Formula  System  Method  Remark  Result
metathesis reaction SnCl2 + GeH4 → SnHCl + GeH3Cl in the gas phase  -  transition-state theory with Eckart tunneling on PW6B95-D3(BJ)//ωB97X-D3(BJ)  not checked against measurements  log10 rate constant (cm3 molecule-1 s-1, 100 °C, high-P limit) -26.0; log10 rate constant (cm3 molecule-1 s-1, 200 °C, high-P limit) -23.3; log10 rate constant (cm3 molecule-1 s-1, 300 °C, high-P limit) -21.5; log10 rate constant (cm3 molecule-1 s-1, 400 °C, high-P limit) -20.2
metathesis reaction MoHCl3 + SiH4 → MoH2Cl2 + SiH3Cl in the gas phase  -  transition-state theory with Eckart tunneling on ωB97M-V//ωB97X-D3(BJ)  not checked against measurements  log10 rate constant (cm3 molecule-1 s-1, 100 °C, high-P limit) -26.0; log10 rate constant (cm3 molecule-1 s-1, 200 °C, high-P limit) -23.3; log10 rate constant (cm3 molecule-1 s-1, 300 °C, high-P limit) -21.4; log10 rate constant (cm3 molecule-1 s-1, 400 °C, high-P limit) -20.1
metathesis reaction Nb(C2H5)F4 + Zn(C2H5)2 → Nb(C2H5)2F3 + Zn(C2H5)F in the gas phase  -  transition-state theory with Eckart tunneling on ωB97M-V//ωB97X-D3(BJ)  not checked against measurements; overstated, as the saddle lies below the reactants  log10 rate constant (cm3 molecule-1 s-1, 100 °C, high-P limit) -16.6; log10 rate constant (cm3 molecule-1 s-1, 200 °C, high-P limit) -15.4; log10 rate constant (cm3 molecule-1 s-1, 300 °C, high-P limit) -15.3; log10 rate constant (cm3 molecule-1 s-1, 400 °C, high-P limit) -15.3
gas-phase protolysis Mo(CH2CHCH2)Cp(CO)2 + HBr → MoCpBr(CO)2 + CH3CHCH2  -  transition-state theory with Eckart tunneling on r2SCAN-D4//ωB97X-D3(BJ)  the same calculation in ωB97M-V missed its lab check on rates  log10 rate constant (cm3 molecule-1 s-1, 100 °C, high-P limit) -20.4; log10 rate constant (cm3 molecule-1 s-1, 200 °C, high-P limit) -19.0; log10 rate constant (cm3 molecule-1 s-1, 300 °C, high-P limit) -18.0; log10 rate constant (cm3 molecule-1 s-1, 400 °C, high-P limit) -17.3
metathesis reaction IrCl(CO)3 + SiH2I2 → IrI(CO)3 + SiH2ClI in the gas phase  -  transition-state theory with Eckart tunneling on PBE0-D3(BJ)//ωB97X-D3(BJ)  not checked against measurements  log10 rate constant (cm3 molecule-1 s-1, 100 °C, high-P limit) -21.5; log10 rate constant (cm3 molecule-1 s-1, 200 °C, high-P limit) -20.3; log10 rate constant (cm3 molecule-1 s-1, 300 °C, high-P limit) -19.5; log10 rate constant (cm3 molecule-1 s-1, 400 °C, high-P limit) -18.9
gas-phase protolysis Rh(EtCp)(chd) + HBr → Rh(chd)Br + EtCpH  EtCpH: 1-ethylcyclopentadiene, chd: 1,3-cyclohexadiene  transition-state theory with Eckart tunneling on ωB97M-V//ωB97X-D3(BJ)  this method missed its lab check on rates  log10 rate constant (cm3 molecule-1 s-1, 100 °C, high-P limit) -23.2; log10 rate constant (cm3 molecule-1 s-1, 200 °C, high-P limit) -21.2; log10 rate constant (cm3 molecule-1 s-1, 300 °C, high-P limit) -19.9; log10 rate constant (cm3 molecule-1 s-1, 400 °C, high-P limit) -19.0
gas-phase abstraction WH2Cp2 + Br → WHCp2 + HBr  -  transition-state theory with Eckart tunneling on ωB97M-V//ωB97X-D3(BJ)  not checked against measurements; in ωB97M-V at 300 °C it's limited by collisions, so only an upper bound; overstated, as the saddle lies below the reactants; strong spin-orbit coupling is left out  log10 rate constant (cm3 molecule-1 s-1, 100 °C, high-P limit) -9.6; log10 rate constant (cm3 molecule-1 s-1, 200 °C, high-P limit) -9.5; log10 rate constant (cm3 molecule-1 s-1, 300 °C, high-P limit) -9.5; log10 rate constant (cm3 molecule-1 s-1, 400 °C, high-P limit) -9.4
protolytic elimination of CH3CHCH2 from Co(CH2CHCH2)(CO)3 + HI to form CoI(CO)3 in the gas phase  -  transition-state theory with Eckart tunneling on ωB97M-V//ωB97X-D3(BJ)  this method missed its lab check on rates; needs a change of spin, so may be far slower; a path in another spin may be far faster  log10 of the high-pressure-limit rate constant (cm³ molecule⁻¹ s⁻¹) for the singlet pathway at 100 °C -23.6; log10 of the high-pressure-limit rate constant (cm³ molecule⁻¹ s⁻¹) for the singlet pathway at 200 °C -21.4; log10 of the high-pressure-limit rate constant (cm³ molecule⁻¹ s⁻¹) for the singlet pathway at 300 °C -20.0; log10 of the high-pressure-limit rate constant (cm³ molecule⁻¹ s⁻¹) for the singlet pathway at 400 °C -18.9
formation of CoH(tmeda)Cl and SiCl(CH3)3 from Co(tmeda)Cl2 and SiH(CH3)3 by gas-phase ligand exchange  tmeda: tetramethylethylenediamine  transition-state theory with Eckart tunneling on r2SCAN-D4//ωB97X-D3(BJ)  not checked against measurements  log10 rate constant (cm3 molecule-1 s-1, 100 °C, high-P limit) -29.2; log10 rate constant (cm3 molecule-1 s-1, 200 °C, high-P limit) -26.4; log10 rate constant (cm3 molecule-1 s-1, 300 °C, high-P limit) -24.5; log10 rate constant (cm3 molecule-1 s-1, 400 °C, high-P limit) -23.2
the gas-phase ligand exchange CoCp2 + Al(CH3)3 → Co(CH3)Cp + Al(CH3)2Cp  -  transition-state theory with Eckart tunneling on ωB97M-V//ωB97X-D3(BJ)  not checked against measurements; in ωB97M-V at 300 °C it's limited by the products' separation, so only an upper bound; needs a change of spin, so may be far slower; another path, which needs no crossing of spins, may set the rate  log10 k at 100 °C (quartet path, high-pressure limit, k in cm³ molecule⁻¹ s⁻¹) -21.1; log10 k at 200 °C (quartet path, high-pressure limit, k in cm³ molecule⁻¹ s⁻¹) -18.2; log10 k at 300 °C (quartet path, high-pressure limit, k in cm³ molecule⁻¹ s⁻¹) -16.6; log10 k at 400 °C (quartet path, high-pressure limit, k in cm³ molecule⁻¹ s⁻¹) -16.0
metathesis reaction VCl4 + Al(C2H5)3 → V(C2H5)Cl3 + Al(C2H5)2Cl in the gas phase  -  transition-state theory with Eckart tunneling on ωB97M-V//ωB97X-D3(BJ)  not checked against measurements; part of the path wasn't followed, so the barrier may be higher; overstated, as the saddle lies below the reactants  log10 rate constant (cm3 molecule-1 s-1, 100 °C, high-P limit) -12.9; log10 rate constant (cm3 molecule-1 s-1, 200 °C, high-P limit) -13.4; log10 rate constant (cm3 molecule-1 s-1, 300 °C, high-P limit) -13.7; log10 rate constant (cm3 molecule-1 s-1, 400 °C, high-P limit) -13.9
the gas-phase ligand exchange SnH3(CH3) + BH3 → SnH4 + BH2CH3  -  transition-state theory with Eckart tunneling on ωB97M-V//ωB97X-D3(BJ)  not checked against measurements  log10 rate constant (cm3 molecule-1 s-1, 100 °C, high-P limit) -18.8; log10 rate constant (cm3 molecule-1 s-1, 200 °C, high-P limit) -17.6; log10 rate constant (cm3 molecule-1 s-1, 300 °C, high-P limit) -16.8; log10 rate constant (cm3 molecule-1 s-1, 400 °C, high-P limit) -16.2
gas-phase reaction Ru(cyclo[CHCHCHCHN])(EtCp) + Si(OH)3(Si(OH)3) → Ru(Si(OH)3)(EtCp) + Si(OH)3(cyclo[NCHCHCHCH])  second reactant: a molecular model of an oxygen vacancy, which is an Si-Si bond; surface modeled: silica  transition-state theory with Eckart tunneling on r2SCAN-D4//ωB97X-D3(BJ)  not checked against measurements; in ωB97M-V at 300 °C it's limited by the products' separation, so only an upper bound; the new group bends back onto the metal, which a surface may not allow; another of the model's groups binds in the highest saddle, which may lie too low  log10 rate constant (cm3 molecule-1 s-1, 100 °C, high-P limit) -27.3; log10 rate constant (cm3 molecule-1 s-1, 200 °C, high-P limit) -23.4; log10 rate constant (cm3 molecule-1 s-1, 300 °C, high-P limit) -20.8; log10 rate constant (cm3 molecule-1 s-1, 400 °C, high-P limit) -19.1
vapor-phase oxidative addition (OA) step Pt(PF3)3 + CH3CH2I → Pt(C2H5)I(PF3)3  -  transition-state theory with Eckart tunneling on ωB97M-V//ωB97X-D3(BJ)  this method missed its lab check on rates; may be far slower at low pressure; backside and radical paths weren't searched  log10 rate constant (cm3 molecule-1 s-1, 100 °C, high-P limit) -30.6; log10 rate constant (cm3 molecule-1 s-1, 200 °C, high-P limit) -27.4; log10 rate constant (cm3 molecule-1 s-1, 300 °C, high-P limit) -25.2; log10 rate constant (cm3 molecule-1 s-1, 400 °C, high-P limit) -23.7
the gas-phase oxidative addition Rh(CH2CHCH2)(CO) + HF → RhH(CH2CHCH2)F(CO)  -  transition-state theory with Eckart tunneling on r2SCAN-D4//ωB97X-D3(BJ)  the same calculation in ωB97M-V missed its lab check on rates; may be far slower at low pressure  log10 rate constant (cm3 molecule-1 s-1, 100 °C, high-P limit) -14.0; log10 rate constant (cm3 molecule-1 s-1, 200 °C, high-P limit) -13.8; log10 rate constant (cm3 molecule-1 s-1, 300 °C, high-P limit) -13.6; log10 rate constant (cm3 molecule-1 s-1, 400 °C, high-P limit) -13.5
protolytic elimination of HF from Ir(OH)2F4 + H2O to form Ir(OH)3F3 in the gas phase  -  transition-state theory with Eckart tunneling on PW6B95-D3(BJ)//ωB97X-D3(BJ)  the same calculation in ωB97M-V missed its lab check on rates; strong spin-orbit coupling is left out  log10 rate constant (cm3 molecule-1 s-1, 100 °C, high-P limit) -33.4; log10 rate constant (cm3 molecule-1 s-1, 200 °C, high-P limit) -29.0; log10 rate constant (cm3 molecule-1 s-1, 300 °C, high-P limit) -26.1; log10 rate constant (cm3 molecule-1 s-1, 400 °C, high-P limit) -24.0
gas-phase ligand exchange Ni(Me-amd)2 + AlH3 → NiH(Me-amd) + AlH2(Me-amd)  Me-amd: N,N'-dimethylacetamidinate  transition-state theory with Eckart tunneling on PBE0-D3(BJ)//ωB97X-D3(BJ)  not checked against measurements; in ωB97M-V at 300 °C it's limited by collisions, so only an upper bound; needs a change of spin, so may be far slower; overstated, as the saddle lies below the reactants; the pair may be trapped as a complex  common logarithm of the limiting high-pressure second-order rate constant in cm³/(molecule·s) at 100 °C via the triplet pathway -9.4; common logarithm of the limiting high-pressure second-order rate constant in cm³/(molecule·s) at 200 °C via the triplet pathway -9.3; common logarithm of the limiting high-pressure second-order rate constant in cm³/(molecule·s) at 300 °C via the triplet pathway -9.3; common logarithm of the limiting high-pressure second-order rate constant in cm³/(molecule·s) at 400 °C via the triplet pathway -9.2
gas-phase MeCp protonolysis Rh(MeCp)(1,3-cyclohexadiene) + CH3SH → Rh(CH3S)(1,3-cyclohexadiene) + MeCpH  MeCpH: 1-methylcyclopentadiene, chd: 1,3-cyclohexadiene  transition-state theory with Eckart tunneling on ωB97M-V//ωB97X-D3(BJ)  this method missed its lab check on rates; part of the path wasn't followed, so the barrier may be higher  log10 rate constant (cm3 molecule-1 s-1, 100 °C, high-P limit) -28.3; log10 rate constant (cm3 molecule-1 s-1, 200 °C, high-P limit) -25.5; log10 rate constant (cm3 molecule-1 s-1, 300 °C, high-P limit) -23.6; log10 rate constant (cm3 molecule-1 s-1, 400 °C, high-P limit) -22.3
metathesis reaction ReCl5 + SiH(CH3)3 → ReHCl4 + SiCl(CH3)3 in the gas phase  -  transition-state theory with Eckart tunneling on PW6B95-D3(BJ)//ωB97X-D3(BJ)  not checked against measurements; strong spin-orbit coupling is left out  log10 rate constant (cm3 molecule-1 s-1, 100 °C, high-P limit) -16.6; log10 rate constant (cm3 molecule-1 s-1, 200 °C, high-P limit) -16.2; log10 rate constant (cm3 molecule-1 s-1, 300 °C, high-P limit) -15.9; log10 rate constant (cm3 molecule-1 s-1, 400 °C, high-P limit) -15.7
the gas-phase protolysis SiBr4 + CH3C(O)OH → SiBr3OC(CH3)(O) + HBr  -  transition-state theory with Eckart tunneling on r2SCAN-D4//ωB97X-D3(BJ)  the same calculation in ωB97M-V missed its lab check on rates; part of the path wasn't followed, so the barrier may be higher  log10 rate constant (cm3 molecule-1 s-1, 100 °C, high-P limit) -21.6; log10 rate constant (cm3 molecule-1 s-1, 200 °C, high-P limit) -20.2; log10 rate constant (cm3 molecule-1 s-1, 300 °C, high-P limit) -19.3; log10 rate constant (cm3 molecule-1 s-1, 400 °C, high-P limit) -18.6
the gas-phase abstraction Co(tmeda)Cl2 + O → Co(CH3N(CH2)CH2CH2N(CH3)CH3)Cl2 + OH  tmeda: tetramethylethylenediamine  transition-state theory with Eckart tunneling on r2SCAN-D4//ωB97X-D3(BJ)  not checked against measurements; a far lower saddle may exist; overstated, as the saddle lies below the reactants; the pair may be trapped as a complex  log10 k at 100 °C (quartet path, high-pressure limit, k in cm³ molecule⁻¹ s⁻¹) -9.2; log10 k at 200 °C (quartet path, high-pressure limit, k in cm³ molecule⁻¹ s⁻¹) -9.2; log10 k at 300 °C (quartet path, high-pressure limit, k in cm³ molecule⁻¹ s⁻¹) -9.2; log10 k at 400 °C (quartet path, high-pressure limit, k in cm³ molecule⁻¹ s⁻¹) -9.1
MoO2Br2 + Si2Cl6 → MoO2(SiCl3)Br + SiBrCl3 (silylation, gas phase)  -  transition-state theory with Eckart tunneling on PW6B95-D3(BJ)//ωB97X-D3(BJ)  not checked against measurements  log10 rate constant (cm3 molecule-1 s-1, 100 °C, high-P limit) -45.2; log10 rate constant (cm3 molecule-1 s-1, 200 °C, high-P limit) -39.0; log10 rate constant (cm3 molecule-1 s-1, 300 °C, high-P limit) -35.0; log10 rate constant (cm3 molecule-1 s-1, 400 °C, high-P limit) -32.1
gas-phase ligand exchange Sc(Me-amd)3 + BH3 → ScH(Me-amd)2 + BH2N(C(CH3)(NCH3))(CH3)  Me-amd: N,N'-dimethylacetamidinate  transition-state theory with Eckart tunneling on r2SCAN-D4//ωB97X-D3(BJ)  not checked against measurements; a lower saddle may exist; overstated, as the saddle lies below the reactants; the pair may be trapped as a complex  log10 rate constant (cm3 molecule-1 s-1, 100 °C, high-P limit) -15.8; log10 rate constant (cm3 molecule-1 s-1, 200 °C, high-P limit) -15.3; log10 rate constant (cm3 molecule-1 s-1, 300 °C, high-P limit) -15.0; log10 rate constant (cm3 molecule-1 s-1, 400 °C, high-P limit) -14.8
protolytic elimination of HF from HfFI3 + HI to form HfI4 in the gas phase  -  transition-state theory with Eckart tunneling on ωB97M-V//ωB97X-D3(BJ)  this method missed its lab check on rates  log10 rate constant (cm3 molecule-1 s-1, 100 °C, high-P limit) -20.9; log10 rate constant (cm3 molecule-1 s-1, 200 °C, high-P limit) -19.4; log10 rate constant (cm3 molecule-1 s-1, 300 °C, high-P limit) -18.4; log10 rate constant (cm3 molecule-1 s-1, 400 °C, high-P limit) -17.7